{"compound": "ZrSiS", "space_group": "P4/nmm", "method": "DFT-r2SCAN", "average interband ε2 from 800 to 2500 nm": 10.8, "volume-normalized absorption cross-section of a small spherical particle in water, averaged over λ = 700–1350 nm [μm² per μm³]": 5.9, "volume-normalized absorption cross-section of a small spherical particle in water, averaged over λ = 400–700 nm [μm² per μm³]": 11.7}
{"compound": "kagome Fe3Sn2", "space_group": "R-3m, #166", "method": "DFT-r2SCAN", "average interband ε2 from 800 to 2500 nm": 44.6, "volume-normalized absorption cross-section of a small spherical particle in water, averaged over λ = 700–1350 nm [μm² per μm³]": 4.8, "volume-normalized absorption cross-section of a small spherical particle in water, averaged over λ = 400–700 nm [μm² per μm³]": 18.6}